DFT results

DD-PBE0 on HSE06 geometries gives a Rh-for-Mg substitution in MgO (charge -1, spin 1, about Oh symmetry, nucleus: O with 5 Mg at 1.97 to 2.09 Å and 1 Rh at 2.28 Å, 2.28 Å from the atom with the most spin, mean of 6 alike) an isotropic ¹⁷O hyperfine constant A_iso of -29.6 MHz, an anisotropic ¹⁷O hyperfine coupling constant b (A∥ = a + 2b) of -5.13 MHz, an e²qQ/h for ¹⁷O of -0.84 MHz and an integrated spin magnetization in the atom's Voronoi volume of 0.055 electrons.

DD-PBE0 on HSE06 geometries gives a Lu-for-Hf substitution in HfO2 in Pca21 (charge +1, spin 1, about C1 symmetry, nucleus: O with 2 Hf at 2.02 to 2.13 Å and 1 Lu at 2.39 Å, 2.96 Å from the atom with the most spin) (remark: a lower, rearranged state exists; the electron may be partly the host's own) an isotropic ¹⁷O hyperfine constant A_iso of -19.1 MHz, an anisotropic ¹⁷O hyperfine coupling constant b (A∥ = a + 2b) of -31.6 MHz, an e²qQ/h for ¹⁷O of -6.63 MHz and an integrated spin magnetization in the atom's Voronoi volume of 0.399 electrons.